According to the study of doping limits (r2SCAN, against HSE06's band edges), Ag2MgGeO4 (I-4) has an n-type doping limit (E$_{CBM}$ − E$_F$) of -0.13 eV and a p-type doping limit above the VBM of 0.68 eV.